Calculated properties

surface reaction SiHN(CH<sub>3</sub>)<sub>2</sub>_ads → N(CH<sub>3</sub>)<sub>2</sub>_ads + SiH_ads on C54 TiSi<sub>2</sub>(111), Si termination
functional: r²SCAN+rVV10//rev-vdW-DF2
remark: the same calculation in rev-vdW-DF2 missed its lab check
activation barrier from the adsorbed reactant: 0.72 eV

the reaction RhCl(CO)* → RhCl* + CO* on Rh(111) precovered with 7.9 O per nm², 1.01 nm² cell
functional: RPBE//rev-vdW-DF2
remark: the layer rearranges into a higher form than its reference, and a lower one may exist; the barrier may be too high, as the path starts above the reactants' lowest state; the search may have missed a lower arrangement of the layer
activation barrier from the adsorbed reactant: 1.01 eV
reverse activation barrier from the separately adsorbed products: 0.92 eV

dissociation of adsorbed C<sub>2</sub>H<sub>6</sub> into adsorbed C<sub>2</sub>H<sub>5</sub> and H on the Co/Si-terminated CoSi<sub>2</sub>(110) surface
functional: RPBE//rev-vdW-DF2
remark: the reactant is unbound in this method, so this means little
activation barrier from the adsorbed reactant: 1.15 eV

reaction Si(CH3)3(N(C(CH3)(NCH3))(CH3))* → Me-amd* + Si(CH3)3* on Ir(111), Me-amd: N,N'-dimethylacetamidinate
functional: r²SCAN+rVV10//rev-vdW-DF2
remark: the same calculation in rev-vdW-DF2 missed its lab check
activation barrier from the adsorbed reactant: 0.92 eV
energy of the transition state relative to the gas-phase reactant: -1.53 eV

CH<sub>2</sub>CH* dissociation to C<sub>2</sub>H<sub>2</sub>* + H* at the (0001) surface of cobalt
functional: optB88-vdW//rev-vdW-DF2
remark: the same calculation in rev-vdW-DF2 missed its lab check
activation barrier from the adsorbed reactant: 0.25 eV

scission of CH<sub>3</sub>O* into CH<sub>3</sub>* and O* on the (011) face of PtSi terminated by Si (axes b < a < c)
functional: optB88-vdW//rev-vdW-DF2
remark: the same calculation in rev-vdW-DF2 missed its lab check
activation barrier from the adsorbed reactant: 2.13 eV

decomposition of adsorbed Ru(C<sub>6</sub>H<sub>6</sub>)(chd) to adsorbed Ru(C<sub>6</sub>H<sub>6</sub>) and adsorbed 1,3-cyclohexadiene on Ru(0001), chd: 1,3-cyclohexadiene
functional: rev-vdW-DF2
remark: this method missed its lab check; the path may rise further; only an estimate, as no saddle converged
activation barrier from the adsorbed reactant: 1.48 eV
energy of the transition state relative to the gas-phase reactant: -0.28 eV

*SiCl<sub>2</sub>F → *SiClF + *Cl on t-WSi<sub>2</sub>(112) (tetragonal phase, Si-terminated)
functional: rev-vdW-DF2
remark: this method missed its lab check; the saddle has no imaginary mode on a rigid slab; the surface itself rearranges
activation barrier from the adsorbed reactant: 0.14 eV

reaction Mo(Cp)* → Mo(cyclo[CCHCHCHCH])* + H* on Si-terminated hexagonal MoSi2(10-11)
functional: RPBE//rev-vdW-DF2
activation barrier from the adsorbed reactant: 1.81 eV

the reaction chain-C6* → CCCC* + C2* on Co/Si-terminated CoSi(100), chain-C6: a chain of bare carbon atoms
functional: rev-vdW-DF2
remark: this method missed its lab check; the barrier may be far too high, as the path may not begin at the reactant's lowest pose
activation barrier from the adsorbed reactant: 0.99 eV

dissociation step *CH<sub>3</sub>CO → *CH<sub>3</sub> + *CO on the (111) facet of Mo
functional: rev-vdW-DF2
remark: this method missed its lab check
activation barrier from the adsorbed reactant: 0.68 eV

loss of one H atom from adsorbed CHC to the surface, forming C2* and H*, on Si-terminated Mo<sub>3</sub>Si(110)
functional: RPBE//rev-vdW-DF2
activation barrier from the adsorbed reactant: 1.02 eV

Mo(NH<sub>2</sub>)Cl<sub>5</sub>* → Mo(HCl)(NH)Cl<sub>4</sub>* on the Mo/N-terminated β-Mo<sub>2</sub>N(001) surface
functional: r²SCAN+rVV10//rev-vdW-DF2
remark: the same calculation in rev-vdW-DF2 missed its lab check; may include the slab's own magnetism; only an estimate, as no saddle converged; further bonds break past the saddle
activation barrier from the adsorbed reactant: 1.55 eV

surface reaction Al(C<sub>2</sub>H<sub>5</sub>)<sub>2</sub>(CH<sub>3</sub>)_ads → Al(C<sub>2</sub>H<sub>5</sub>)<sub>2</sub>_ads + CH<sub>3</sub>_ads on Al<sub>3</sub>Ti(110), Al termination
functional: r²SCAN+rVV10//rev-vdW-DF2
remark: the same calculation in rev-vdW-DF2 missed its lab check
activation barrier from the adsorbed reactant: 0.02 eV
energy of the transition state relative to the gas-phase reactant: -1.24 eV

surface reaction RuO<sub>3</sub>(OH)_ads → RuO<sub>3</sub>_ads + OH_ads on RuAl(100), Al termination
functional: RPBE//rev-vdW-DF2
activation barrier from the adsorbed reactant: 0.24 eV

formation of Al(N(CH<sub>3</sub>)<sub>2</sub>)* and H* from AlH(N(CH<sub>3</sub>)<sub>2</sub>)* on the RhAl(110) surface terminated by Al and Rh atoms
functional: r²SCAN+rVV10//rev-vdW-DF2
remark: the same calculation in rev-vdW-DF2 missed its lab check
activation barrier from the adsorbed reactant: 0.04 eV